At the HSE06 + transition-state theory with a kT/h prefactor level, an O vacancy near the interface of amorphous HfO2 on amorphous InGaZn4O7 (0.6 Å into the amorphous InGaZn4O7 from interface 1, total charge +2, reaction: H in the O vacancy + H on a nearby anion → the vacancy + H2) (remark: one path at one site in one model; not checked against measurements) shows a lg(kf/s⁻¹), ZPE-corrected, at 125 °C of 3.3 and a lg(kf/s⁻¹), ZPE-corrected, at 400 °C of 7.4.
At the r2SCAN + transition-state theory with a kT/h prefactor level, an O vacancy near the interface of amorphous Al2O3 on amorphous InGaZnO4 (0.6 Å into the amorphous Al2O3 from interface 1, total charge +1, reaction: H in the O vacancy → the vacancy + H on a nearby anion) (remark: one path at one site in one model; may include a change elsewhere in the stack; not checked against measurements) shows a lg(kf/s⁻¹), ZPE-corrected, at 125 °C of -6.1 and a lg(kf/s⁻¹), ZPE-corrected, at 400 °C of 1.9.
According to r2SCAN+rVV10 + transition-state theory with a kT/h prefactor, a Si dangling bond backed by two Si and one Ge near the interface of the HfO2/SiO2 stack on Si0.5Ge0.5(001) strained to Si (0.6 Å into the Si0.5Ge0.5 from interface 4, the lower (001) face of Si0.5Ge0.5 against SiO2, total charge 0, reaction: Si• + H2 → Si-H + H) (remark: one path at one site in one model; the released atom ends up bonded, not free; the same calculation in HSE06 missed its lab check) has a lg(kf/s⁻¹), ZPE-corrected, at 125 °C of 2.5 and a lg(kf/s⁻¹), ZPE-corrected, at 400 °C of 7.0.
At the r2SCAN + transition-state theory with a kT/h prefactor level, a Si dangling bond (backed by three Si, a centre of the Pb family) near the interface of Si4O5N2/Si(001) (0.9 Å into the Si from interface 1, total charge 0, reaction: Si-H → bare Si + H on a nearby anion) (remark: one path at one site in one model; the same calculation in HSE06 missed its lab check) shows a lg(kf/s⁻¹), ZPE-corrected, at 125 °C of -11.3, a lg(kf/s⁻¹), ZPE-corrected, at 400 °C of -1.2, a log10 of the backward rate constant in s⁻¹, including ZPE correction, at 125 °C of 6.4 and a log10 of the backward rate constant in s⁻¹, including ZPE correction, at 400 °C of 9.3.
At the HSE06 + transition-state theory with a kT/h prefactor level, O vacancy in the vicinity of the a-SiO2/a-HfO2 interface (5.4 Å into the amorphous SiO2 from interface 1, total charge 0, reaction: Si-Si + H2 → Si-H + H-Si) (remark: one path at one site in one model; not checked against measurements) shows a lg(kf/s⁻¹), ZPE-corrected, at 125 °C of -31.0 and a lg(kf/s⁻¹), ZPE-corrected, at 400 °C of -12.9.
According to r2SCAN + transition-state theory with a kT/h prefactor, a Si dangling bond (backed by three Si, a centre of the Pb family) near the interface of SiO2/Si0.75Ge0.25(110) interface with the Si0.75Ge0.25 strained to Si (0.9 Å into the Si0.75Ge0.25 from interface 1, total charge +1, reaction: Si-H + H in a bond of the channel → bare Si + H2) (remark: one path at one site in one model; the same calculation in HSE06 missed its lab check) has a lg(kf/s⁻¹), ZPE-corrected, at 125 °C of 2.1, a lg(kf/s⁻¹), ZPE-corrected, at 400 °C of 6.7, a log10 of the backward rate constant in s⁻¹, including ZPE correction, at 125 °C of 5.5 and a log10 of the backward rate constant in s⁻¹, including ZPE correction, at 400 °C of 8.8.
According to HSE06 + transition-state theory with a kT/h prefactor, an O vacancy near the interface of amorphous Al2O3 on amorphous InGa3Zn2O8 (1.7 Å into the amorphous InGa3Zn2O8 from interface 2, total charge 0, reaction: the O vacancy + H2 → 2 H on its cations) (remark: one path at one site in one model; an end point may not be fully relaxed; not checked against measurements) has a lg(kf/s⁻¹), ZPE-corrected, at 125 °C of -0.8, a lg(kf/s⁻¹), ZPE-corrected, at 400 °C of 5.1, a log10 of the backward rate constant in s⁻¹, including ZPE correction, at 125 °C of -2.3 and a log10 of the backward rate constant in s⁻¹, including ZPE correction, at 400 °C of 4.2.
At the r2SCAN + transition-state theory with a kT/h prefactor level, a Ga dangling bond (backed by three N) near the interface of Si3N4 on the polar faces of Al0.25Ga0.75N (0.6 Å into the Al0.25Ga0.75N from interface 1, the metal face, (0001), of Al0.25Ga0.75N against Si3N4, total charge 0, reaction: among the atoms of Ga• + HF, a step that breaks Al-H and N-H and forms H-H) (remark: one path at one site in one model; a more direct path may be much lower; a carrier stays in the bands, so the reacting atoms have another charge; not checked against measurements) shows a lg(kf/s⁻¹), ZPE-corrected, at 125 °C of 2.5 and a lg(kf/s⁻¹), ZPE-corrected, at 400 °C of 7.0.
According to r2SCAN + transition-state theory with a kT/h prefactor, three-coordinated Si defect (2 × Si, 1 × O neighbors) near the interface of Si(001) with SiO2 (1.2 Å into the Si from interface 1, total charge 0, reaction: Si• + NH3 → Si-NH2 + H) (remark: one path at one site in one model; the released atom ends up bonded, not free; an end point may not be fully relaxed; more than one step, with one saddle converged; not checked against measurements) has a lg(kf/s⁻¹), ZPE-corrected, at 125 °C of 8.3 and a lg(kf/s⁻¹), ZPE-corrected, at 400 °C of 10.4.
At the r2SCAN + transition-state theory with a kT/h prefactor level, a Si dangling bond (backed by two Si and one O) near the interface of HfO2/SiO2 on Si(001) (0.6 Å into the Si from interface 1, the upper (001) face of Si against SiO2, total charge 0, reaction: Si-H + H′2 → Si-H′ + HH′) (remark: one path at one site in one model; more than one step, with one saddle converged; the same calculation in HSE06 missed its lab check) shows a lg(kf/s⁻¹), ZPE-corrected, at 125 °C of -8.9, a lg(kf/s⁻¹), ZPE-corrected, at 400 °C of 0.2, a log10 of the backward rate constant in s⁻¹, including ZPE correction, at 125 °C of -15.8 and a log10 of the backward rate constant in s⁻¹, including ZPE correction, at 400 °C of -3.9.
At the HSE06 + transition-state theory with a kT/h prefactor level, an N dangling bond (backed by three Ga) near the interface of SiO2 on the polar faces of GaN (0.8 Å into the GaN from interface 2, the N face, (000-1), of GaN against SiO2, total charge 0, reaction: N-H → bare N + H on a nearby anion) (remark: one path at one site in one model; not checked against measurements) shows a lg(kf/s⁻¹), ZPE-corrected, at 125 °C of -3.0 and a lg(kf/s⁻¹), ZPE-corrected, at 400 °C of 3.7.
According to HSE06 + transition-state theory with a kT/h prefactor, intact In–O bond near the amorphous Al2O3/amorphous InGaZn4O7 interface (2.0 Å into the amorphous InGaZn4O7 from interface 2, total charge 0, reaction: among the atoms of In-O + HF, a step that breaks In-O, Zn-F, Zn-O, Zn-O, O-H and Al-O and forms In-F, Zn-O, Zn-O, Zn-F, O-Al, Al-O and O-H) (remark: one path at one site in one model; a more direct path may be much lower; not checked against measurements) has a lg(kf/s⁻¹), ZPE-corrected, at 125 °C of 7.3, a lg(kf/s⁻¹), ZPE-corrected, at 400 °C of 9.8, a log10 of the backward rate constant in s⁻¹, including ZPE correction, at 125 °C of -1.0 and a log10 of the backward rate constant in s⁻¹, including ZPE correction, at 400 °C of 4.9.
According to LC-ωPBE + transition-state theory with a kT/h prefactor, a threefold-coordinated Ge with two Si and one Ge neighbours and an unpaired dangling bond, near SiO2 on relaxed Si0.5Ge0.5(001) (0.9 Å into the Si0.5Ge0.5 from interface 1, total charge 0, reaction: Ge• + HF → Ge-F + H) (remark: one path at one site in one model; the released atom ends up bonded, not free; not checked against measurements) has a lg(kf/s⁻¹), ZPE-corrected, at 125 °C of -4.9 and a lg(kf/s⁻¹), ZPE-corrected, at 400 °C of 2.6.
At the r2SCAN+rVV10 + transition-state theory with a kT/h prefactor level, a near-interface dangling-bond defect on a C atom bonded to three Si atoms, in SiO2 on the polar (0001)/(000-1) surfaces of 4H-SiC (0.8 Å into the 4H-SiC from interface 2, the C face, (000-1), of 4H-SiC against SiO2, total charge 0, reaction: C-H + H2O → C-OH + H2) (remark: one path at one site in one model; not checked against measurements) shows a lg(kf/s⁻¹), ZPE-corrected, at 125 °C of -37.4, a lg(kf/s⁻¹), ZPE-corrected, at 400 °C of -16.6, a log10 of the backward rate constant in s⁻¹, including ZPE correction, at 125 °C of -10.6 and a log10 of the backward rate constant in s⁻¹, including ZPE correction, at 400 °C of -0.8.
According to HISS + transition-state theory with a kT/h prefactor, O vacancy in the vicinity of the a-In3GaZn2O8/a-HfO2 interface (2.9 Å into the amorphous In3GaZn2O8 from interface 1, total charge +1, reaction: H in the O vacancy → the vacancy + H on a nearby anion) (remark: one path at one site in one model; not checked against measurements) has a lg(kf/s⁻¹), ZPE-corrected, at 125 °C of -4.2 and a lg(kf/s⁻¹), ZPE-corrected, at 400 °C of 3.0.
According to r2SCAN + transition-state theory with a kT/h prefactor, a Si dangling bond (backed by two N and one O) near the interface of Si2N2O on Si(001) (3.4 Å into the amorphous Si2N2O from interface 2, total charge +1, reaction: Si-H + H on an anion → bare Si + H2) (remark: one path at one site in one model; the bonds that change differ from those named; the reactants have a lower arrangement; not checked against measurements) has a lg(kf/s⁻¹), ZPE-corrected, at 125 °C of 9.3 and a lg(kf/s⁻¹), ZPE-corrected, at 400 °C of 11.0.